First-principles data

Compound	Theory	Remark	E_seg relative to the same defect in bulk CoSi2 (negative = bound) [eV]
diffusion of the interstitial F along the Σ11 (113)[1-10] symmetric tilt grain boundary in fluorite CoSi2	r2SCAN meta-GGA	not checked against measurements; some host atoms leave their sites in the lowest form; not relaxed in its magnetic state	-1.76